With r2SCAN+U, we obtain for SrMgNi(PO4)2 in P-1 (temp. 600 K) a frequency below which phonons contribute 50% of κL of 61 cm^-1 and a frequency below which phonons contribute 90% of κL of 201 cm^-1.

Calculations on Cs3Sc2Cl9 in R-3c (at 300 K) with r2SCAN+rVV10 yield an upper cut-off frequency enclosing 50% of the integrated spectral thermal conductivity κ(ω) for 100 nm grains of 34 cm^-1 and an upper cut-off frequency enclosing 90% of the integrated spectral thermal conductivity κ(ω) for 100 nm grains of 250 cm^-1.